crystal; space group; system; functional; result
beta-ZrSi; Cmcm; -0.75% biaxial strain in the (010) plane; LDA; "near-Fermi-level density of states (DOS, window half-width ≈ 0.2 eV) 0.260 states/eV per atom; energy relative to the unstrained structure 2.114 meV/atom; mean in-plane stress σ_∥ (positive = tensile) -2.795 GPa"
zinc blende SiGe; -; -; GFN1-xTB (tight binding); volume per atom 23.1 Å3/atom